DFT results

formula & space group & case & method & result \\
\hline
C$_{4}$CrSiTi$_{2}$ & P3m1, trigonal & - & DFT (PBEsol) & density of states within about 0.4 eV of the Fermi level 0.332 states/eV per atom; spin polarisation near the Fermi level 41.76 %; largest spin moment on one atom 1.781 μB \\
orthorhombic TiHf$_{2}$VO$_{8}$ & C222 & (100) in-plane biaxial strain of +1% & WC & density of states within about 0.4 eV of the Fermi level 0.277 states/eV per atom; spin polarisation near the Fermi level 94.72 %; largest spin moment on one atom 0.924 μB \\
Re3VS4Te4 & R3m & on the lattice of Re3SnS4Te4 & MS0 & density of states within about 0.4 eV of the Fermi level 0.243 states/eV per atom \\
trigonal NaPb$_{3}$Ta$_{2}$O$_{9}$ & P$\bar{3}$m1 & - & DFT (r2SCAN) & density of states within about 0.4 eV of the Fermi level 0.652 states/eV per atom \\
orthorhombic Zr$_{3}$Ge$_{4}$ & Cmcm & (100) in-plane biaxial strain of -1% & DFT (PBEsol) & density of states within about 0.4 eV of the Fermi level 0.414 states/eV per atom; energy relative to the unstrained cell 2.481 meV/atom; mean in-plane stress, positive in tension -2.208 GPa \\
Au8In2Bi & P-1 & +1.6% biaxial strain in the (100) plane, other dimensions held & OFR2 & density of states within about 0.4 eV of the Fermi level 0.332 states/eV per atom \\
TaW3SSe7 & P3m1 & -1% uniaxial strain along [11-20] & r2SCAN+rVV10 & density of states within about 0.4 eV of the Fermi level 0.199 states/eV per atom \\
TaNbWMo & P4/nmm & - & rev-vdW-DF2 & density of states within about 0.4 eV of the Fermi level 0.719 states/eV per atom \\
trigonal Pt$_{5}$SSe$_{4}$Te$_{5}$ & P3m1 & ε$_{biax}$ = +1% in the (0001) plane, all other strains zero & rev-vdW-DF2 & density of states within about 0.4 eV of the Fermi level 0.386 states/eV per atom; energy relative to the unstrained cell 2.890 meV/atom; mean in-plane stress, positive in tension 2.088 GPa \\
orthorhombic Ta$_{3}$AgAu & Fmm2 & I4mm atomic arrangement & r2SCAN+D3(BJ)-ATM & density of states within about 0.4 eV of the Fermi level 0.554 states/eV per atom \\
IrRh2Pt12 & I4/m & - & optB88-vdW & density of states within about 0.4 eV of the Fermi level 1.552 states/eV per atom \\
rhombohedral PtAgF$_{6}$ & R$\bar{3}$ & R$\bar{3}$ symmetry prior to optimization & DFT (PBEsol) & density of states within about 0.4 eV of the Fermi level 0.738 states/eV per atom \\